## zinc selenide (ZnSe), Li incorporated on the Zn sublattice (Li_{Zn}), charge -1, Td symmetry, local vibrational mode: the only one, 3-fold degenerate
HSE06 at r2SCAN's lattice results
harmonic vibrational frequency (64-site supercell, single k-point): 388 cm-1

## hafnium nitride (HfN) in Fm-3m, No. 225, F replacing N at the metal-centered coherent twin boundary (cations on the twin plane), (111),
PBEsol on r2SCAN geometries results
remark: not checked against measurements; the reference site may not be converged
segregation energy at the site closest to the fault plane (negative = bound): -0.047 eV
ΔE_seg at the r2SCAN-preferred site near the fault (not the lowest-energy site in the present method), negative if bound: 0.003 eV

## 2L Al2Se3 (α-In2Se3 type, fourfold sides outward, AbBcA BaCcB), sites lettered from the bottom, anions in capitals
HSE06-D3(BJ) on r2SCAN+rVV10 geometries results
remark: not checked against measurements
potential step (top vacuum minus bottom vacuum): 13.0 mV

## amorphous In-Ga-Zn-O (In:Ga:Zn = 4:1:1), In atom (with a share of the trapped electrons; neighbours O at 2.06, 2.15 and 2.15 Å; nearest metal In at 2.74 Å; 4.9 Å from the defect) at interstitial H (charge -1; as a hydroxyl; nearest metals Zn at 2.5 Å, In at 2.5 Å, In at 2.7 Å, In at 2.8 Å and In at 3.0 Å)
HSE06 ΔSCF on r2SCAN geometries results
remark: not checked against measurements; a learned potential made the glass; metals trap two of the electrons, and in HSE06 such forms are almost never as stable as charge +1; includes a lasting rearrangement of the glass; without the cell's charged background, about 0.2 eV higher per unit of positive charge
In 3d binding energy relative to the average for indium in the defect-free film: -0.03 eV

## gallium arsenide (GaAs), migration of the Mo interstitial, path: the lowest for long-range travel, charge 0
PBEsol results
remark: a change of spin could lower the barrier; the same calculation in r2SCAN missed its lab check
lowest principal value of the migration dipole tensor, P_saddle − ⟨P_ground⟩ with the ground state averaged over its orientations (positive when it dilates the lattice): 5.3 eV
middle principal value of the elastic dipole difference between the transition state and the orientational average of the ground state, positive for expansion: 8.5 eV
largest eigenvalue of ΔPij = Pij(saddle) − ⟨Pij(ground state)⟩ averaged over orientations (positive for lattice expansion): 10.7 eV

## clean copper (111) surface, reaction N2H4 → NH2* + NH2* (dissociative adsorption), 0.88 nm² cell
RPBE//r2SCAN+rVV10 results
remark: not checked against measurements
E_ads before reaction (negative = bound): 0.05 eV
E(product) − E(separated reactants): -0.73 eV

## non-crystalline Ga-Zn oxide of metal composition Ga:Zn = 1:1, Zn atom (bonded to 5 O; 3.46 Å from the defect) at an O vacancy holding one H (charge -1; as H on metal; the missing O was bonded to 2 Ga and 1 Zn; nearest metals Zn at 1.7 Å, Ga at 1.7 Å, Ga at 2.1 Å, Zn at 3.4 Å and Ga at 3.5 Å)
r2SCAN results
remark: not checked against measurements; a learned potential made the glass; metals trap two of the electrons; without the cell's charged background, about 0.2 eV higher per unit of positive charge; with the core hole its sign may differ
initial-state Zn 1s core-level binding energy shift relative to the Zn average in the defect-free film: -0.86 eV
initial-state ΔBE(Zn 1s) vs. the same atom without the defect: -0.01 eV

## hfac ligand transfer from SiHOC(CF3)(CHC(CF3)(O))* to the Rh(100) surface to give SiH*, hfac: hexafluoroacetylacetonate
RPBE//rev-vdW-DF2 results
remark: not checked against measurements
reaction energy at infinite separation of the adsorbed species: -0.59 eV